Simulation summary

Compound; Symmetry; System; Functional; Remark; Result
gallium monophosphide; F-43m; Ni_i at the P core of the Lomer edge dislocation, Burgers vector 1/2⟨110⟩, line along ⟨110⟩, glide plane (001), core structure: 5/7 ring, one defect per 15.4 Å of line; r2SCAN meta-GGA; "not checked against measurements; the crystal between the cell's cores is strongly sheared"; "(0/-2) transition level above the bulk valence band maximum for the defect at the dislocation core 0.97 eV; bulk defect level (+1/0) above Ev 0.22 eV"
carborundum; P6_3mc; interstitial Ni at the Si core of the vacancy-type Frank partial dislocation, polytype 4H, Burgers vector b = 1/4[0001], line sense ⟨11-20⟩, fault lying in (0001), best core structure located, defects 12.3 Å apart along the core; r2SCAN meta-GGA; not checked against measurements; "(+2/+1) transition level above the bulk valence band maximum for the defect at the dislocation core 0.73 eV; (+1/0) transition level above the bulk valence band maximum for the defect at the dislocation core 1.28 eV; bulk defect level (+1/0) above Ev 0.23 eV"
gallium monoarsenide; F-43m; substitutional Fe on the Ga site at the Ga core of the undissociated 60° dislocation, Burgers vector 1/2⟨110⟩, line along ⟨110⟩, glide plane (111), core structure: glide set, with a 5/7 ring and a single period, one defect per 16.0 Å of line; r2SCAN meta-GGA; not checked against measurements; bulk defect level (0/-1) above Ev 0.48 eV
indium monophosphide; F-43m; Ni_i at the 30° P-core Shockley partial, Burgers vector 1/6⟨112⟩, line along ⟨110⟩, glide plane (111), core structure: glide set, with its core atoms paired along the line, one defect per 16.7 Å of line; r2SCAN meta-GGA; not checked against measurements; bulk defect level (+1/0) above Ev 0.49 eV